With MACE-MPA-0+D3(BJ) (machine-learned potential), we obtain for InGaSeTe (space group R3m) a softest optical mode frequency at q = 0 (negative if unstable) of 46.75 cm-1.